* Ta2Ge [I4/mmm], (105) facet: r2SCAN surface energy 1.96 J/m²
* dicalcium silicate [Pbam]: HSE06 calculated least direct gap 5.26 eV, density 3.71 g/cm³, energy above competing phases 325 meV/atom [experiment: Ca2SiO4 (larnite, β, P21/c): density 3.338 g/cm³ (298 K, X-ray diffraction)]
* Zr2AlC MAX phase [P63/mmc], (0001) surface: RPBE (remark: on the Zr side of (0001), next to Zr) barrier to splitting gaseous CH4 in RPBE 0.717 eV, transition-state energy for splitting CH4 in RPBE 0.72 eV, energy of CH4's fragments side by side in RPBE -1.72 eV
* YAl7N8 [Cm], Sr on Y's site: the study of a defect (r²SCAN, along one configuration coordinate) width of the defect's emission band at half its height, at 300 K 0.57 eV, defect's Huang-Rhys factor 10.7
* HfGe2F8 [C2/m]: r²SCAN+rVV10 net magnetic moment 0.00 μB per atom
* zincospiroffite (Zn2Te3O8), start: r²SCAN: G0W0@r²SCAN least direct gap by G0W0 from r2SCAN 5.50 eV, excess of the least direct gap over the band gap by G0W0 from r2SCAN 0.01 eV
* ordered Mg0.5Cd0.5Te [P-4m2], (112) facet: r2SCAN adsorption energy of whole CH4 in r2SCAN -0.15 eV
* LiLa4CoO8 [Cmmm]: r2SCAN density 6.92 g/cm³, energy above competing phases -6 meV/atom, cohesive energy 6.33 eV/atom
* Bi4As3Se [Pm]: r²SCAN+rVV10 mean linear thermal expansion at 300 K in the full quasi-harmonic approximation by r2SCAN 20.5 10⁻⁶/K, share of the positive part of the expansion at 300 K that modes with a negative Grüneisen parameter cancel, by r2SCAN 3 %
* silica [Ibam], boron-for-silicon substitution: r²SCAN, against HSE06's band edges defect's acceptor level, above the valence-band top 2.86 eV, defect's deepest level, from the nearer band edge 2.86 eV
* Ag8Ga8TeSe7S8 [P1]: r²SCANh formation energy -0.61 eV per atom
* MgAg4In [C2/m]: r2SCAN formation energy -0.11 eV per atom
* K2NaInP2 [Ibam], (010) surface: r2SCAN surface energy 0.21 J/m²
* ScRh2Sb [Fm-3m]: r2SCAN calculated band gap 0.00 eV
* CsPr(CO3)2 [P-1]: r²SCAN+rVV10 elongation of the equilibrium shape 1.71, flatness of the equilibrium shape 1.16, share of the equilibrium shape on its main form of face 28 %, mean surface energy of the equilibrium shape 0.49 J/m², formation energy of a 5 nm particle -2.270 eV per atom, sphericity of the equilibrium shape 0.86
* lanthanum stannate pyrochlore: HSE06 with spin-orbit coupling where it matters, over all directions mean electron effective mass 0.35 electron masses
* Li2SnSiS4 [I-42m], (101) facet: r2SCAN ionization potential 5.41 eV
* Sn15GeO32 [Fmmm]: B3LYP formation energy -1.65 eV per atom
* V5Si3B [P63/mcm]: r2SCAN calculated band gap 0.00 eV
* Ba4Zn [I4/mmm], (001) surface: r2SCAN (remark: on the first side of (001), nearest to Ba) barrier to splitting gaseous H2 in r2SCAN 0.095 eV
* spinel cadmium ferrite, (100) facet: r²SCAN+U (remark: may be polar) surface energy 1.39 J/m²
* LiNb2Se4 [P-3m1]: r2SCAN net magnetic moment 0.00 μB per atom
* Ag2GaSe3 [Cc], (110) facet: r2SCAN (remark: on the AgSe side of (110), next to Se) barrier to splitting adsorbed H2O in r2SCAN 1.29 eV, barrier to splitting gaseous H2O in r2SCAN 0.93 eV, transition-state energy for splitting H2O in r2SCAN 0.933 eV
* Tm2PbTe [I41/amd]: r²SCAN+rVV10 volume 28.7 Å³ per atom
* ordered SrIn0.5Al1.5 [Cm], (001) facet: r2SCAN (remark: on the SrAl side of (001), N next to Sr, H to Al and Sr) barrier to splitting adsorbed NH3 in r2SCAN 0.88 eV, barrier to splitting gaseous NH3 in r2SCAN 0.13 eV, transition-state energy for splitting NH3 in r2SCAN 0.128 eV
* LaAl4 [I4/mmm]: r2SCAN formation energy -0.38 eV per atom [experiment: LaAl4 (phase not stated): formation enthalpy -42.2 kcal/mol (298 K)]
* TiFe2Al5 [I4/mmm]: r2SCAN formation energy -0.32 eV per atom
* Mg3In2Se6 [Cc]: HSE06 calculated least direct gap 2.39 eV
* Sc7MoB24O48 [P1]: r2SCAN (remark: the magnetic order is undecided) largest atomic moment 1.72 μB, magnetisation 0.04 T, lead of parallel spins over the best other order 0.0 meV per magnetic atom
* Mg2CdO3 [P-3m1]: a search for surface states (r²SCAN) calculated reach of empty surface states into the gap 0.20 eV, calculated reach of filled surface states into the gap 0.00 eV, calculated part of the gap that surface states fill 0.20 eV
* CrSn7O16 [Immm]: r²SCANh density 6.77 g/cm³, energy above competing phases 29 meV/atom
* Bi2MnTe4 [R-3m]: rev-vdW-DF2 density 7.38 g/cm³, energy above competing phases 38 meV/atom